DFT results

According to r2SCAN, ordered Mg0.125Cd0.5Zn0.375O [#6] has a smallest first-neighbour distance of zinc of 1.960 Å and a d_max from Zn to its first coordination shell of 2.003 Å.

According to PBEsol, Mg4CdZnO6 (magnesium cadmium zinc oxide) [#10] has a smallest first-neighbour distance of zinc of 2.181 Å and a d_max from Zn to its first coordination shell of 2.223 Å.

According to PBEsol, MgZn2O3 [Cm] has a smallest first-neighbour distance of zinc of 1.966 Å and a d_max from Zn to its first coordination shell of 1.989 Å.